First-principles data

We ran ωB97X-D3(BJ) on gaseous AlF3(PMe3)⁺ (doublet, in loosely held pieces, cation of: trifluoro(trimethylphosphine)aluminium) and found that its Hirshfeld charge on Al is 0.87 e, its min. signed Hirshfeld charge on one F atom is -0.27 e, its most positive F net atomic charge by Hirshfeld partitioning is -0.26 e, its integrated spin density on the Al atom (Hirshfeld partitioning) is 0.02, its lowest spin population on an individual fluorine atom from Hirshfeld analysis is 0.00 and its maximum Hirshfeld spin population on a single F atom is 0.02.

We ran DD-PBE0 on HSE06 geometries on Zr-site Ge (Ge$_{Zr}$) in m-ZrO$_{2}$ (charge -1, spin 1/2, about C1 symmetry, nucleus: O with 3 Zr at 2.10 to 2.20 Å, 2.47 Å from the atom with the most spin) (remark: this charge is never the stable one) and found that its ¹⁷O isotropic hyperfine coupling constant is -32.9 MHz, its electron–nuclear dipolar coupling constant T for ¹⁷O (A∥ = A$_{iso}$ + 2T) is -7.65 MHz, its quadrupolar coupling constant χ of oxygen-17 is -0.74 MHz and its integrated spin magnetization in the atom's Voronoi volume is 0.058 electrons.

We ran rev-vdW-DF2 with HSE06 band edges on an In-on-Dy substitution in cubic Dy2O3 in Ia-3, No. 206 (on the 8a site with 6 O neighbours at a mean 2.28 Å, with the pure elements as reservoirs) (remark: the guest's 4f shell is frozen; not checked against measurements) and found that its formation energy ΔE$_{f}$ with the Fermi level at the center of the bandgap is 5.04 eV and its equilibrium charge state for a mid-gap Fermi level is 0.00 e.

When the initial uptake of bis(ethylcyclopentadienyl)ruthenium after the inhibitor butylphosphonic acid (100 Pa; a layer with a one-molecule gap in each cell wherever it stays) on clean Ru(0001) surface versus an a-HfO$_{2}$ surface with 6.7 OH groups per nm² (precursor gas at 10 Pa) is calculated with transition-state theory on optB88-vdW//r2SCAN+rVV10 (no better than guessing on published processes) (remark: r2SCAN+rVV10 missed its lab check on sticking probabilities; first steps on ideal surfaces, not a film's selectivity; one patch of a glass that a learned potential made; the limits are for a further step that takes 1 s or no time; this approach missed its lab check on selectivity; uptake on HfO2 is rough; uptake on Ru(0001) is rough), the log10 uptake-rate ratio, Ru(0001) over HfO$_{2}$, at 250 °C (lower bound) is -15.8 and the upper bound on log10 of the uptake-rate ratio, Ru(0001) to HfO$_{2}$, at 250 °C is -5.7.

We ran rev-vdW-DF2 on adsorbed MoF$_{5}$ + adsorbed H → adsorbed MoF$_{4}$ + adsorbed HF on Si-terminated tetragonal MoSi$_{2}$(112) (remark: this method missed its lab check; only an estimate, as no saddle converged; further bonds break past the saddle) and found that its activation barrier with respect to the separately adsorbed reactants is 1.60 eV.

When HCHO adsorbed on Ru(0001)-(2×2)-O with 0.25 ML O in hcp hollows (adsorbed without dissociation, 0.99/nm²) is calculated with rev-vdW-DF2 (remark: not checked against measurements), the energy of adsorption, negative when adsorption is favorable is -1.21 eV.

We ran PBE0-D3(BJ) on r2SCAN+rVV10 geometries on one Kr atom in densified glassy SiO$_{2}$ (at the minimum-energy site of one simulation cell, centre 2.97 Å from the closest atom of the guest-free glass, closest contact Kr···O = 3.09 Å) (remark: not checked against measurements; the glass is a bond-switching model) and found that its energy of solution from the gas phase (negative if energetically favourable) is -0.17 eV.

When an O atom (neighbours Ga at 1.87 Å (which has 4 O), Zn at 1.98 Å (4 O), Zn at 2.03 Å (4 O), Zn at 2.15 Å (4 O); 2.49 Å from the defect) at interstitial H (charge 0; as H on metal; nearest metals Zn at 1.7 Å, Zn at 1.9 Å, Zn at 2.9 Å, Zn at 3.0 Å and Ga at 3.1 Å) in amorphous gallium-zinc oxide (1:2 Ga:Zn) is calculated with HSE06 on r2SCAN geometries (remark: a learned potential made the glass; this form is never the stable one in HSE06), the ¹⁷O isotropic hyperfine coupling constant is -38.5 MHz, the ¹⁷O hyperfine coupling A$_{xx}$ (smallest-magnitude principal value) is -20.0 MHz, the intermediate-magnitude principal component of the oxygen-17 hyperfine interaction is -20.5 MHz and the principal value of A(¹⁷O) with the largest magnitude is -75.0 MHz.

We ran B2GP-PLYP-D3(BJ)//ωB97X-D3(BJ) on the gas-phase ion-pair formation e⁻ + Si(NMe2)2(OH) → Si(NMe2)2⁺ + OH⁻ + e⁻ (remark: not checked against measurements) and found that its thermochemical threshold at 0 K is 9.10 eV.

We ran rev-vdW-DF2//r2SCAN+rVV10 on the etch step *GaF + *N + HF(g) + H2O(g) → *GaF-F + *N-H + H2O(g) (HF splitting its H-F bond over GaF and N, with H2O as the proton's relay) on GaN(10-10), with one F on each top Ga and one H on each top N (simulation cell with a 0.99 nm² cross-section parallel to the surface) (remark: not checked against measurements) and found that its E$_{a}$ from the adsorbed state is 2.38 eV, its energy of the TS referenced to the separated reactants is 1.21 eV and its E$_{a}$,rev (from the adsorbed products) is 0.10 eV.

We ran r²SCAN on CaF2-type PtGa$_{2}$ (remark: not checked against measurements) and found that its total Fermi surface area, summed over both spins is 37.6 Å⁻², its average carrier speed at the Fermi level is 11.9 ×10⁵ m/s and its N(E$_{F}$) is 0.356 states/(eV atom).

When the Ti + V system (two neutral atoms in free space) (lowest electronic state located, positive if the negative end points away from V) is calculated with scalar-relativistic r2SCAN, the permanent dipole moment (PDM) at R = 1.8 Å is -0.57 D.